Compound	Symmetry	System	Functional	Remark	Result
amorphous In-Ga-Zn-O (In:Ga:Zn = 1:3:2)	-	Ga atom (bonded to 5 O; 2.63 Å from the defect) at interstitial H (charge +1; as a hydroxyl; nearest metals Zn at 2.4 Å, Zn at 2.5 Å, In at 2.6 Å, Ga at 2.6 Å and In at 2.7 Å)	r²SCAN	not checked against measurements; a learned potential made the glass; without the cell's charged background, about 0.2 eV higher per unit of positive charge; with the core hole its sign may differ	Ga 1s binding energy shift in the initial-state approximation, relative to the Ga mean in the pristine film -0.57 eV; initial-state gallium 1s core-electron binding energy minus that of the same atom without the defect 0.02 eV
Pt	Fm-3m	freestanding 1.25-nm-diameter nanowire oriented along the [111] direction, 55 atoms/cell	GGA-PBEsol	-	average relaxation-induced bond strain with respect to the ideal as-cut geometry -1.0 %; maximum transverse internuclear separation d_max in the wire 11.0 Å
an adlayer of Me-amd on Ni/Si-terminated NiSi(010) (axes b < a < c)	-	1.16 nm² cell, Me-amd: N,N'-dimethylacetamidinate	optB88-vdW//rev-vdW-DF2	not checked against measurements; at best metastable in rev-vdW-DF2; a forced packing, past saturation	average formation energy per adsorbate at a coverage of 4.3 nm⁻², relative to gas-phase CH4, NH3 and H2 3.51 eV
low quartz (SiO2)	-	B on the Si site adjacent to H at an interstitial site, most favourable atomic arrangement for each defect charge	HSEsol	not checked against measurements	transition level ε(0/+1) measured from the VBM 0.16 eV; pressure coefficient of the (+1/0) transition level relative to the valence band maximum 56 meV/GPa; d[E_C − ε(+1/0)]/dP 48 meV/GPa
amorphous indium zinc oxide with an atomic In:Zn ratio of 5:1	-	O atom (neighbours In at 2.08 Å (which has 5 O), In at 2.11 Å (5 O), In at 2.27 Å (6 O), In at 2.27 Å (5 O)), quenched sample no. 2, free of defects	LAK ΔSCF on r2SCAN geometries	not checked against measurements; a learned potential made the glass	O 1s core-level shift (CLS) from the mean O binding energy in the pristine film 0.49 eV
monoclinic HfO2	-	Re on the Hf site, net magnetization 0 μB (q = +3), 1 μB (q = +2)	r²SCAN	the host also self-traps holes; such energies were too low in their lab check	vertical excitation energy from the VBM to the defect level, initial charge state +3 1.54 eV
gas-phase reaction C6H5NH2 + Si(OCH3)(OSiH3)3 → Si(OH)(OSiH3)3 + C6H5NHCH3	-	second reactant: a molecular model of a methoxy group; surface modeled: silica	PBE0-D3(BJ)//ωB97X-D3(BJ)	not checked against measurements	ΔH‡(298 K) relative to separated reactants on the singlet surface 263.2 kJ/mol
gas-phase ion-pair formation e⁻ + WF5(NHtBu) → WF4(NHtBu)⁺ + F⁻ + e⁻	-	-	PBE0-D3(BJ)//ωB97X-D3(BJ)	not checked against measurements	thermochemical threshold E_th(0 K) 8.83 eV
β-Si3N4	P63/m	O on N's site, on the N site with 3 Si neighbours at a mean 1.73 Å, net spin 1 μB at charge 0 and 0 μB at charge -1	r²SCAN	one charge is never the lowest (negative U); this method missed its lab check	transition level ε(-1/0) measured from the VBM 3.20 eV; transition level ε(-1/0) measured down from the CBM 1.79 eV
4H-SiC	-	B on the Si site adjacent to O on the C site, 4H polytype, charge 0, spin 1/2, on the hexagonal site of C and the quasi-cubic site of Si, about Cs symmetry, nucleus: B with 3 C at 1.65 Å, part of the defect and with the most spin	HSE	in a test radical the isotropic part was over 25% off the all-electron value	smallest-magnitude principal value of the ¹¹B hyperfine tensor 16.3 MHz; middle ¹¹B hyperfine tensor eigenvalue (ordered by magnitude) 16.6 MHz; largest-magnitude principal value of the ¹¹B hyperfine tensor 69.4 MHz; core spin-polarisation contribution to the ¹¹B Fermi contact term -24.6 MHz
the gas-phase dissociative electron attachment e⁻ + nOctSH → CH2CH2CH2CH2CH2CH2SH + C2H5⁻	-	parent molecule: 1-octanethiol	ωB97M-V//ωB97X-D3(BJ)	not checked against measurements	thermochemical threshold E_th(0 K) 3.98 eV
Mo(110) (clean surface)	-	reaction Mo(C6H6)2 → C12H11Mo* + H* (by C-H scission) at a full inhibitor layer of acetic acid (bound by AcOH → C2H3O* + O* + ½ H2; 3.9 per nm²), less one molecule per cell,, at a gas pressure of 10 Pa, in a 1.54 nm² simulation cell	transition-state theory on optB88-vdW//r2SCAN+rVV10	not checked against measurements; a spectator ligand has slipped on or left its metal; an unconfirmed saddle; the inhibitors move aside, over an unknown barrier; with estimated vibrations	decadic logarithm of the rate coefficient in s⁻¹ for reaction out of the adsorbed state at 250 °C 12.3; log10(k_−1/s⁻¹) for the reverse step at 250 °C 7.5